DFT results

Within r2SCAN, CdP2 (Pna21) (+2% biaxial strain in the (100) plane, other dimensions held) is found to have a hole eff. mass (directional harmonic avg.) of 0.588 mₑ, a strain energy per atom of 7.061 meV/atom and an average in-plane stress (tensile positive) of 2.524 GPa.

Within r2SCAN, foordite Nb$_2$SnO$_6$ is found to have a hole eff. mass (directional harmonic avg.) of 0.966 mₑ.

Rb2AgLuF6 (Fm-3m) was studied in PBEsol (remark: doubtful), where its hole eff. mass (directional harmonic avg.) equals 1.969 mₑ.

PbHOBr (P6$_3$mc) was studied in r2SCAN, where its hole eff. mass (directional harmonic avg.) equals 1.739 mₑ, its Hill shear modulus equals 12.29 GPa, its VRH-averaged elastic modulus E equals 33.49 GPa, its stiffness matrix element C11 equals 56.38 GPa and its stiffness matrix element C12 equals 36.20 GPa.